rev-vdW-DF2 gives the band of the O-H stretch of weakly hydrogen-bonded OH bonded to Si (the 2nd highest in wavenumber of 3 such; 2 modes per cell) at the reacting site after the step O-H* + HfCp2Cl2 → O-Hf(C5H5)2Cl* + HCl on α-cristobalite SiO2(101) slab bearing 4.9 single silanols (≡Si-OH) per square nanometer of surface (A_cell = 1.6 nm²) (remark: such values missed their lab check in r2SCAN+rVV10; the product may have lower forms) an intensity-weighted average harmonic wavenumber of 3588 1/cm.